{"formula": "4H-silicon carbide", "case": "zinc incorporated on the silicon sublattice (Zn_Si), 4H polytype, hexagonal (h) Si site, charge -1, 1 unpaired electron, no free-carrier scattering, averaged over directions", "xc": "PBEsol (partly with r²SCAN force constants) + T-matrix and Boltzmann transport", "remark": "the same calculation in r2SCAN missed its lab check on dopants that give free carriers; the defect's scattering is probably a little low; leaves out scattering by the defect's spin or reorientation; rough, as it's largely extrapolated to long waves; rough, as its electronic state depends on the k-points; sensitive to a small gap between the defect's levels", "lattice thermal conductivity at 300 K (1e21 defects/cm³) [W/(m K)]": 66.5}